First-principles data

At the PET-OMat-S (machine-learned potential) level, NaLi2Lu3S6 (space group C2/m) shows a ΔE_f of -1.86 eV per atom. At the optB88-vdW level, Mg1 S1 Se1 Te1 Zn2 (space group C2, monoclinic) (remark: doubtful: it includes the strain energy of another functional's geometry) shows a ΔE_f of -0.88 eV per atom. According to HSE06, Mg1 Rh5 (space group Cmmm, orthorhombic) has a ΔE_f of -0.17 eV per atom. At the MACE-MPA-0 (machine-learned potential) level, MoNiAl2 (space group Fm-3m) shows a ΔE_f of -0.21 eV per atom. According to PBEsol, Cd1 Pt1 Sc1 (space group I4mm, tetragonal) has a ΔE_f of -0.80 eV per atom. According to r²SCAN+D3(BJ), Al2SeS (space group Pmn21) has a ΔE_f of -0.87 eV per atom. At the WC level, Pt5 Te1 Y1 (space group P4/mmm, tetragonal) shows a ΔE_f of -0.53 eV per atom. According to SevenNet-0 (machine-learned potential), Sr4As2BrI (space group R-3m) has a ΔE_f of -1.55 eV per atom. At the TM level, Ge1 Si3 Ta2 (space group Cm, monoclinic) (remark: doubtful: it includes the strain energy of another functional's geometry) shows a ΔE_f of -0.52 eV per atom. At the HSE06 level, LaRu (space group Pm-3m) shows a ΔE_f of -0.13 eV per atom. At the PBEsol level, S1 Sr3 Te2 (space group I4/mmm, tetragonal) shows a ΔE_f of -1.84 eV per atom. According to PBEsol, TaPtAl (space group F-43m) has a ΔE_f of -0.66 eV per atom.